A C_Si-O_i pair in quartz (silica) [P3_221] (charge +1, spin 1/2, about C1 symmetry, nucleus: Si with 4 O at 1.61 to 1.62 Å, 2.97 Å from the atom with the most spin) was studied in r2SCAN on HSE06 geometries (remark: the isotropic part lacks core polarization), where its ²⁹Si isotropic hf coupling (Axx + Ayy + Azz)/3 equals 0.25 MHz and its silicon-29 dipolar hyperfine coupling constant (A∥ − A_iso)/2 equals -0.48 MHz.
Within DD-r2SCAN, Cd_Si in 4H-silicon carbide (charge-state-specific ground-state geometry) (remark: not checked against measurements) is found to have a relaxation volume in charge state 0 of 10.3 Å3, a rate of change of formation energy with (001) in-plane biaxial tensile strain at charge 0 of -206 meV/% and a formation energy change per unit tensile strain under [100] uniaxial stress, defect charge 0 of -82 meV/%.
The V_Si–F complex in palladium silicide [P-62m] (the lowest of the inequivalent Si sites, F next to 1 Si, host Si displaced off the lattice sites) was studied in PBEsol on rescaled r2SCAN geometries (remark: not checked against measurements), where its Eb of interstitial F to the vacancy (no ZPE, Eb > 0 for attraction) equals 0.87 eV and its Eb(F–vacancy) for interstitial F (positive = bound, incl. r²SCAN ZPE) equals 0.87 eV.
Within PBEsol + Landauer transport, Cu substituting for Al at the Σ3 (112)[1-10] symmetric tilt grain boundary in CsCl-type NiAl (2.49 solute atoms per nm²) (remark: the same calculation in r2SCAN missed its lab check on pure metals' clean boundaries; may not be converged) is found to have a ΔRA relative to the clean boundary of 0.045 fΩ m², a resistance–area product (RA) of 0.326 fΩ m², a mean electron reflectivity of 25.5 % and a Landauer–Büttiker conductance per unit area of 0.7827 ×10¹⁵ S/m².
Chemical (antisite) disorder in AuAl [P2_1/m] (LRO parameter 0.76, ordered = 1, random = 0) was studied in r2SCAN on PBEsol geometries (remark: the perfect host distorts too; a cell changed shape, which a film might not allow), where its g(EF), electronic density of states per atom at the Fermi level equals 0.23 states/(eV atom) and its E − E_perfect per atom equals 0.091 eV per atom.
Within r2SCAN+rVV10, C2H5SH adsorbed on bare W(110) (not dissociated, surface concentration 0.88E14 cm-2) (remark: at best metastable, as a reacted form is lower in r2SCAN+rVV10) is found to have an E_def,surf of 0.11 eV, an adsorbate preparation energy of 0.03 eV, an interaction energy (E_int) of the distorted fragments, adsorbate and surface of -2.16 eV and an Ec^nl contribution to E_ads of -0.40 eV.
Within ωB97M-V/C-PCM//B3LYP-D4, the hydrolysis of the Ge–H bond in the germanium cluster model Ge(GeH3)3–H in aqueous solution (model with 3 extra explicit waters, reacting directly in pure water without forming an adduct) (remark: this method missed its lab check) is found to have a Gibbs free energy of association of the separated reactants into the reactant complex at 25 °C of 35.5 kJ mol⁻¹, a ΔG‡ vs. separated reactants (Ge–O formation, Ge–H cleavage, 4 H transfers, 25 °C) of 211.3 kJ mol⁻¹ and a Gibbs energy ΔG of the post-reactive complex relative to the reactants at infinite separation (25 °C) of 29.3 kJ mol⁻¹.
an adatom of H on free-standing monolayer 1T-ZrS2 was studied in HSE06, where its ground-state charge for electron chemical potential at midgap equals 1 e, its most positive thermodynamically stable charge equals 1 e and its lowest stable charge state equals 0.00 e.